MnGaAl3 (Imma), (001) biaxial strain, ε = +0.75% by PET-OMat-S (machine-learned potential) → mean atomic volume 15.8 Å3/atom
Y2AuMg (Fm-3m), (111) biaxial strain, ε = -1% by HSE06 hybrid DFT → average DOS within approximately ±0.2 eV of the Fermi level 0.563 states/eV per atom, Fermi velocity averaged over the Fermi surface 5.512 10⁵ m/s
XA-type Fe2CoSi, (001) biaxial strain, ε = +1% by HSE06 hybrid DFT (remark: doubtful: the run may have ended in a false, metastable or unconverged electronic or spin state) → average DOS within approximately ±0.2 eV of the Fermi level 0.442 states/eV per atom, spin polarization ratio near the Fermi energy -41.19 %, largest atomic spin magnetic moment 3.010 μ_B
Mg2GdAg (I4/mmm) by PBEsol+U → average DOS within approximately ±0.4 eV of the Fermi level 0.484 states/eV per atom, largest atomic spin magnetic moment 7.332 μ_B
K2AgMnBr6 (C2/m), spin polarization neglected by LAK (remark: doubtful: it includes the strain energy of another functional's geometry) → E − E_FM (FM-initialized reference) 3501 meV per Mn atom
Li5SbO4 (C2/m) by MACE-MPA-0 (machine-learned potential) (remark: without LO-TO splitting) → ω_max(Γ) 560 cm-1
Hf6MoCu (Pmmm) by HISS → calculated electronic band gap 0.00 eV
Cr2MoCu12 (I4/m) by DFT (PBEsol) → net magnetization 0.48 μ_B/atom
BaLaAuTe3 (Cmcm) by HSE06 hybrid DFT → calculated electronic band gap 1.30 eV
Co2BiO6 (P-31m) by r2SCAN+rVV10 → net magnetization 0.15 μ_B/atom
HgZn2Te3 (Cm), Cm ordering by sX-LDA → calculated electronic band gap 1.05 eV
Sc4BiSe3 (Cmmm) by HSEsol → average DOS within approximately ±0.4 eV of the Fermi level 0.421 states/eV per atom